| formula | space group | case | theory | remark | result |
|---|---|---|---|---|---|
| Ba3CaFe2O9 | P-3m1 | In substituting for Fe, 1 in 4 | PBEsol+DMFT | - | maximum PM-phase persistent d-shell moment 2.910 μB; maximum instantaneous local moment of a d shell 3.173 μB |
| pentatungsten trisilicide | C2/c | Re atom occupying a W lattice site (6-fold site), 1 in 20 | HISS | - | DOS within ~0.4 eV of E_F 0.463 states/eV per atom |
| Hf3Zr2Se6Te4 | P3m1 | V substituting for Zr (site 1 of 2), 1 in 6 | HSE06+D3(BJ) | - | maximum site-projected spin moment 1.886 μB |
| Fe3RhCo2(110) | P4/mmm | 4.0 Å film | DFT-r2SCAN | - | workfunction 4.72 eV |
| Cu2ZrS3 | P2_1/m | 2D slab, 1 layer | HSE06+D3 | - | ionization potential (IP) 6.00 eV |
| VCr | Cmmm | (010) surface, 10.4 Å film | DFT (LDA) | - | workfunction 5.09 eV |
| Sc3Te4 | P-1 | I atom occupying a Te lattice site (4-fold site), 1 in 20 | DFT-PBEsol | - | energy of substitution -0.03 eV |
| YCu2As2 | P-3m1 | - | DFT-r2SCAN | - | a-axis lattice constant 4.051 Å; c 6.538 Å |
| Ti5Sn3 | P63/mcm | Bi substituting for Sn, 1 in 12 | DFT-r2SCAN | - | a-axis lattice constant 8.056 Å; c 5.435 Å; average distance from the dopant site to its 11 nearest neighbors 2.964 Å; relative change in volume per atom 0.554 % |
| MnCr2O8 | - | 2D slab | DFT (LDA) | - | maximum site-projected spin moment 2.664 μB |
| Mg2Si2P3As | C2 | - | DFT-HSE06 | - | theoretical largest gap near E_F 1.952 eV; theoretical HOMO-LUMO energy gap ΔE_HL 1.952 eV |
| Ti3NbFe2 | P4/mmm | - | DFT-HSE06 | doubtful: it includes the strain energy of another functional's geometry | formation energy 0.03 eV/atom |